DFT results

## polar orthorhombic (Pca21) HfO2 with Al on 12.5% of the cation sites, Si on 6.25% of the cation sites and compensating vacancies on 3.12% of the O sites, stress-free, one quasi-random Hf26Al4Si2O62 cell
r²SCAN+rVV10 results
average effective coordination number of O: 2.9
average bond distance of O to its bonded neighbors: 2.030 Å

## tetragonal (P42/nmc) phase of Hf0.5Zr0.5O2 doped with Gd on 6.25% of cation sites, with 1.56% of the O sites vacant for charge compensation, +3% biaxial strain relative to the polar phase's (111) plane, lowest-energy orientation for this phase, one Hf15Zr15Gd2O63 SQS cell
r²SCAN+rVV10 results
remark: the tetragonal cell is distorted, and is tetragonal only on average
average effective coordination number of O: 3.3
average bond distance of O to its bonded neighbors: 2.151 Å

## tetragonal (P42/nmc) phase of Hf0.5Zr0.5O2 doped with Er on 6.25% of cation sites, with 1.56% of the O sites vacant for charge compensation, +2% biaxial strain relative to the polar phase's (111) plane, lowest-energy orientation for this phase, one Hf15Zr15Er2O63 SQS cell
r²SCAN+rVV10 results
remark: the tetragonal cell is distorted, and is tetragonal only on average
average effective coordination number of O: 3.3
average bond distance of O to its bonded neighbors: 2.146 Å

## antipolar orthorhombic (Pbca) Hf0.5Zr0.5O2 doped with 6.25 cat.% Si, +1% biaxial strain relative to the polar phase's (001) plane, lowest-energy orientation for this phase, one Hf15Zr15Si2O64 SQS cell
r²SCAN+rVV10 results
average effective coordination number of O: 3.1
average bond distance of O to its bonded neighbors: 2.093 Å

## tetragonal (P42/nmc) phase of Hf0.5Zr0.5O2 doped with Sc on 6.25% of cation sites, with 1.56% of the O sites vacant for charge compensation, +1% biaxial strain relative to the polar phase's (111) plane, lowest-energy orientation for this phase, one Hf15Zr15Sc2O63 SQS cell
r²SCAN+rVV10 results
remark: the tetragonal cell is distorted, and is tetragonal only on average
average effective coordination number of O: 3.3
average bond distance of O to its bonded neighbors: 2.139 Å